Simulation summary

Ga2TeSe2 (space group I4_1md), excess electron self-trapped as a small polaron by r2SCAN+rVV10 (remark: no self-trapped carrier was found) => self-trapping energy E_ST 0.00 eV